Computed values

Compound; Space group; System; Theory; Remark; Result
CaIn2; P63/mmc; -; r2SCAN; -; "Ca c-axis RMS displacement at 298 K 0.108 Å; √⟨u_⊥c²⟩ of Ca at 298 K 0.111 Å; In c-axis RMS displacement at 298 K 0.108 Å; √⟨u_⊥c²⟩ of In at 298 K 0.096 Å"
Hf2ZrNi4Sb4; I-42m; electron transport; r²SCAN + SOC; The undoped crystal's own electrons and holes change the coefficient by 10 μV/K or more up to 10¹⁸ per cm³ at 600 K and up to 10¹⁹ at 900 K, and the second set's often at heavier doping and lower temperature too. Those values hang on the gap, and on giving electrons and holes the same relaxation time. HSE06 gives these bands a gap of 0.87 eV; "900 K Seebeck coefficient when doped to 1e+18 carriers per cubic centimeter -192 uV/K; 900 K Seebeck coefficient when doped to 1e+19 carriers per cubic centimeter -450 uV/K; 900 K Seebeck coefficient when doped to 1e+20 carriers per cubic centimeter -335 uV/K; 900 K Seebeck coefficient when doped to 1e+21 carriers per cubic centimeter -157 uV/K"
BiAlAsO6; P-31c; electrons; HSE06 + SOC; -; "600 K Seebeck coefficient when doped to 1e+18 carriers per cubic centimeter 4 uV/K; 600 K Seebeck coefficient when doped to 1e+19 carriers per cubic centimeter 4 uV/K; 600 K Seebeck coefficient when doped to 1e+20 carriers per cubic centimeter 2 uV/K; 600 K Seebeck coefficient when doped to 1e+21 carriers per cubic centimeter -15 uV/K"
CuGeSiP3; Cm; -; HSE06 + SOC; -; "intrinsic thermopower along the most conductive direction at 300 K -79 uV/K; intrinsic thermopower along the most conductive direction at 600 K -40 uV/K; intrinsic thermopower along the most conductive direction at 900 K -31 uV/K; zero-doping Seebeck coefficient at 300 K in the second most conductive principal direction -585 uV/K; zero-doping Seebeck coefficient at 600 K in the second most conductive principal direction -187 uV/K; zero-doping Seebeck coefficient at 900 K in the second most conductive principal direction -34 uV/K"
Cs2SnAs2O6; P-3m1; 300 K; r2SCAN; -; "κL 2.3 W/m·K; lattice contribution to thermal conductivity in the isotopically pure limit 2.3 W/m·K; lattice thermal conductivity κL for 100 nm grains 1.9 W/m·K; lattice component of thermal diffusivity 1.3 mm²/s; isochoric heat capacity per unit volume 1.82 MJ/(m³ K); anharmonic linewidth/frequency (heat-capacity-weighted, %) 2.4"
ZrPO4; Cm; -; r2SCAN; -; "Zr-projected mean phonon frequency 229 cm⁻¹; P-projected mean phonon frequency 570 cm⁻¹; O-projected mean phonon frequency 484 cm⁻¹"
BaCu4S3; Cmcm; electrons; r²SCAN + SOC; The undoped crystal's own electrons and holes change the coefficient by 10 μV/K or more up to 10¹⁸ per cm³ at 300 K, up to 10¹⁹ at 600 K and up to 10¹⁹ at 900 K, and the second set's often at heavier doping and lower temperature too. Those values hang on the gap, and on giving electrons and holes the same relaxation time. r2SCAN usually makes a gap too narrow. HSE06 gives these bands a gap of 0.88 eV; "maximum power factor per unit relaxation time (PF/τ) at 300 K 2.5 ×10¹⁰ W/(m K² s); maximum power factor per unit relaxation time (PF/τ) at 600 K 6.6 ×10¹⁰ W/(m K² s); maximum power factor per unit relaxation time (PF/τ) at 900 K 11 ×10¹⁰ W/(m K² s)"
CdAlSbSe; R3m; 600 K; r²SCAN+rVV10; -; "phonon frequency below which 50% of the heat is carried 38 cm⁻¹; phonon frequency below which 90% of the heat is carried 83 cm⁻¹"
Ca2ScTaO6; P21/c; -; r2SCAN; without LO-TO splitting; highest phonon wavenumber at q = 0 (without LO–TO splitting) 812 cm⁻¹
CaYAl3O7; P21; -; r2SCAN; -; elastic stiffness constant C46 -3.1 GPa
Bi2OSe2; P4/nmm; -; r²SCAN+rVV10; -; "phonon free energy at 50 K 26 meV atom⁻¹; phonon free energy at 100 K 19 meV atom⁻¹; phonon free energy at 200 K -7 meV atom⁻¹; phonon free energy at 298 K -44 meV atom⁻¹; phonon free energy at 600 K -201 meV atom⁻¹; phonon free energy at 1000 K -468 meV atom⁻¹"
AuGeAs; C2; 600 K; r2SCAN; -; "median phonon group velocity (heat-carrying modes, κ_max direction) 1.5 km/s; median τ of heat-carrying phonons along the κ_max direction 32 ps"